Simulation summary

gas-phase ion-pair formation e⁻ + Mo(CO)2(PMe3) → Mo(CO)2⁻ + PMe3⁺ + e⁻ / B2GP-PLYP-D3(BJ)//ωB97X-D3(BJ) (remark: not checked against measurements) / thermodynamic threshold energy at 0 K: 9.15 eV
a-SiO2 (4.1 OH/nm²), Si atom (in a molecule with no bond to the surface; bonded to O and 3 C) of intact adsorbed SiMe3(OEt), 0.69 nm⁻² coverage / PBEsol ΔSCF on r2SCAN+rVV10 geometries (remark: its lab check passed, but had no case like this; one small patch, and a learned potential made the glass; the surface is metastable, as it has a lower form) / Si 2p3/2 XPS binding energy referred to the vacuum level of the surface before adsorption and calibrated to a single measured peak: 106.04 eV / Si 2p3/2 CLS relative to the substrate component: -2.55 eV
monoclinic HfO2 (P21/c), Hf-site Hg, M_tot = 1 μ_B at q = -1, M_tot = 0 μ_B at q = -2 / DD-r2SCAN / mass-weighted displacement ΔQ between charge states -1 and -2: 3.06 amu^½ Å / maximum ionic displacement between the -1 and -2 charge states: 0.15 angstrom
m-ZrO2, O-site F, charge-state-specific ground-state geometry / HSEsol (remark: the supercell may bias an open shell's anisotropy; not checked against measurements) / lowest principal elastic dipole moment at charge 0 (positive sign: defect expands the lattice): 0.3 eV / intermediate eigenvalue of the elastic dipole tensor in charge state 0 (positive for lattice expansion): 1.8 eV / maximum eigenvalue of the elastic dipole tensor Pij for q = 0 (positive = expansive): 4.3 eV
w-AlN, complex formed by interstitial N and Al-site Ge, charge 0, atom: Ge with 4 N at 1.75 to 1.89 Å, part of the defect / PBEsol ΔSCF on r2SCAN geometries (remark: such values missed their lab check) / Ge 2p core-level binding energy shift relative to substitutional Ge on the Al site in charge state +1: -0.98 eV
a-GaZnO (Ga:Zn = 5:1), Ga atom (bonded to 4 O at 1.79 to 1.88 Å), quenched structure 1, no defects / r2SCAN with semicore states (remark: such values missed their lab check; a learned potential made the glass; the sign means little, as η is near 1) / ⁷¹Ga C_Q: 17.0 MHz
ordered Hf0.5Zr0.5O2 (Cmmm), Zr-site In / DD-RSH-CAM (remark: a lower state may be missing; this method missed its lab check) / acceptor level (0/-) above Ev: 1.40 eV / acceptor level (0/-) below Ec: 5.05 eV
benzotriazole adsorbed on Ru(0001), with a quarter layer of O in hcp hollows (2×2), non-dissociative adsorption, θ = 0.99 nm⁻² / rev-vdW-DF2 (remark: not checked against measurements) / adsorption energy (negative if bound): -1.73 eV
Si-O bond-breaking reaction between the SiON model cluster SiF3-OSi(NH2)3 and water in aqueous solution, microsolvated by 3 additional waters, in pure water, associative channel / ωB97M-V/SMD//B3LYP-D4 (remark: this method missed its lab check) / Gibbs free energy of the third intermediate (adduct) relative to the separated reactants at 25 °C: 22.0 kJ/mol / ΔG‡ of TS4 (Si–O bond scission) measured from the separated reactants at 25 °C: 26.3 kJ/mol / relative Gibbs energy of the post-reaction complex (25 °C, separated reactants as zero): -27.2 kJ/mol
amorphous InGaZnO4 of low density (5.53 g/cm³), In atom (bonded to 5 O at 2.01 to 2.32 Å), defect-free, quenched sample 4 / HSE06 on r2SCAN geometries (remark: such values missed their lab check, which had only other elements; a learned potential made the glass; the sign means little, as η is near 1) / QCC C_Q for In-115: 286 MHz
gas-phase electron-impact dissociative ionization e + CH2FCHF → C2H3F⁺ + F + 2e, parent molecule: 1,2-difluoroethyl radical / CCSD(T)//ωB97X-D3(BJ) (remark: not checked against measurements) / thermodynamic threshold energy at 0 K: 12.18 eV
the reaction CH3OH* → CH2OH* + H* on Rh(111) precovered with 6.0 CO per nm², 1.01 nm² cell / rev-vdW-DF2 / C–H distance in the transition state, breaking bond: 1.52 angstrom / magnitude of the imaginary vibrational wavenumber at the saddle point, slab kept rigid: 919 1/cm / net QTAIM charge on the adsorbate in the transition state: 0.14 e / ZPE correction to Ea,fwd: -0.17 eV
SiCHCH2 adsorbed on Al-terminated θ-CuAl2(001) / rev-vdW-DF2 / Bader charge on the adsorbate (net): -2.17 e / change in work function due to adsorption of one adsorbate per 1.46 nm²: 0.10 eV / highest-frequency harmonic mode of the adsorbate: 2931 1/cm
β-Si3N4 (P63/m), In on Si's site, charge -1, no free-carrier scattering, 1e20 defects/cm³, averaged over directions / PBEsol (partly with r2SCAN force constants) + T-matrix and Boltzmann transport (remark: the same calculation in r2SCAN missed its lab check on dopants that give free carriers; the defect's scattering is probably a little low; may not be converged in the phonon mesh; this method makes the pure crystal's conductivity far too high) / lattice contribution to the thermal conductivity at 200 K: 68.3 W/m·K / lattice contribution to the thermal conductivity at 400 K: 44.1 W/m·K / lattice contribution to the thermal conductivity at 600 K: 33.2 W/m·K
MgF2 (P42/mnm), mode I cleavage on (001), rutile structure, cleaved between atomic layers 1.52 Å apart, both surfaces terminated by Mg and F / HSE06 on r2SCAN geometries (remark: not checked against measurements) / Griffith work of fracture after relaxation in a 1×1 in-plane cell (both fracture surfaces together): 2.07 J/m^2
bare RuAl(110) surface, surface Ru atom (bonded to 6 Al and 4 Ru, and to Hf of the adsorbate; 0.1 Å below the adsorbate-free surface's top heavy atom) beside reacted HfCl4 (split into Cl3Hf (on Al and Ru) and Cl (on Al and Ru)), 1.00 nm⁻² coverage / RPBE ΔSCF on r2SCAN+rVV10 geometries (remark: its lab check passed, but had no case like this; other products may be lower) / Ru 3d5/2 CLS relative to the substrate component: 0.14 eV